[r2SCAN] Sc2PdRh intermetallic (No. 123), constrained to the Sc2NiPd lattice: density of states within about 0.4 eV of the Fermi level = 0.491 states/eV per atom
[rev-vdW-DF2+SOC] manganese iridium oxide MnIr3O8 (No. 166), under uniaxial strain of +2% in the [11-20] direction, other dimensions fixed: density of states within about 0.4 eV of the Fermi level = 0.587 states/eV per atom, largest spin moment on one atom = 2.853 μB, largest orbital moment on one atom, in size = 0.050 μB
[rev-vdW-DF2] HfTiTa2Si8 (P2): density of states within about 0.4 eV of the Fermi level = 0.282 states/eV per atom
[r2SCAN] tin copper oxide SnCu3O4 (No. 25): density of states within about 0.4 eV of the Fermi level = 0.512 states/eV per atom, spin polarisation near the Fermi level = -38.51 %, largest spin moment on one atom = 0.351 μB
[PBEsol] USSe (Pnma), +1.5% uniaxial strain along [100]: density of states within about 0.4 eV of the Fermi level = 1.930 states/eV per atom, spin polarisation near the Fermi level = 91.90 %, largest spin moment on one atom = 1.795 μB, energy relative to the unstrained cell = 1.499 meV/atom, uniaxial stress, positive in tension = 1.447 GPa
[r2SCAN] TiW3Co8 intermetallic (No. 115): density of states within about 0.4 eV of the Fermi level = 1.069 states/eV per atom, spin polarisation near the Fermi level = -18.59 %, largest spin moment on one atom = 1.797 μB
[AM05] Mg2Ga intermetallic (No. 190): density of states within about 0.4 eV of the Fermi level = 0.347 states/eV per atom
[r2SCAN] TaV3Pd4 intermetallic (No. 38): density of states within about 0.4 eV of the Fermi level = 0.843 states/eV per atom, energy relative to the I4mm order = -14.46 meV/atom